the (015) Zr3Fe4Si4 surface [Immm] was studied in r²SCAN, where its surface energy equals 2.1 J m⁻².
Within RPBE, the (001) CoNi3Si4 surface [P21/m] (spin-restricted) is found to have a surface energy of 1.6 J m⁻².
Within r²SCAN, the (111) Y2GaP surface [Cmcm] is found to have a surface energy of 1.0 J m⁻².
the (100) Y3Cu11 surface [Immm] was studied in r²SCAN, where its surface energy equals 1.4 J m⁻².
Within r²SCAN, the (041) MnFe2Ge3 surface [Cmmm] is found to have a surface energy of 1.4 J m⁻².
Within r²SCAN, the (110) surface of Be15InSn16P32 [P-4] is found to have a surface energy of 0.9 J m⁻².
the (100) Ag2SiSeS2 surface [Imm2] was studied in r2SCAN+rVV10, where its surface energy equals 0.4 J m⁻².
Within r²SCAN, the (21-31) Ca2Al3Si surface [R-3m] is found to have a surface energy of 1.0 J m⁻².
Within r2SCAN+rVV10, the (001) AgBiOS surface [P4/nmm] (remark: may be polar) is found to have a surface energy of 0.9 J m⁻².
the (010) m-Ag2Mo2O7 surface was studied in r²SCAN, where its surface energy equals 0.4 J m⁻².
Within r²SCAN, the (110) Ga16MoTe7Se32 surface [I4/m] (remark: may be polar) is found to have a surface energy of 0.4 J m⁻².
The (221) surface of Fe3Ge [Pm-3m] was studied in r²SCAN, where its surface energy equals 2.0 J m⁻².